{"formula": "tetragonal ScInN2", "sg": "P4/nmm", "xc": "AM05", "remark": "doubtful: it includes the strain energy of another functional's geometry", "ΔH_f [eV atom⁻¹]": -1.0}
{"formula": "hexagonal TaP", "sg": "P-6m2", "xc": "r²SCAN", "ΔH_f [eV atom⁻¹]": -1.0}